Q: What does r2SCAN give for the Sb_Sn defect in Ba2Ga3Sn in Pmm2 (1 in every 4 substituted)?
A: The unit cell dimension a is 4.499 Å, the b-axis length is 5.172 Å, the c-axis lattice parameter is 7.822 Å, the average bond length at the dopant site (3 nearest neighbors) is 2.763 Å and the relative change in volume per atom is -0.160 %.